Simulation summary

* gaseous cyclo[C(CH2CH3)(SiI3)CHCHCHCH]: PBE0-D3(BJ) longest Si-I distance 2.45 Å